DFT results

[DFT (r2SCAN)] ordered Ga0.7Al0.3 [P-1, no. 2], neutral Ga vacancy (site 1 of 4), simulation box of 30 atoms: average outward movement of the atoms coordinating the defect site = -0.087 Å, maximum host-atom displacement = 0.151 Å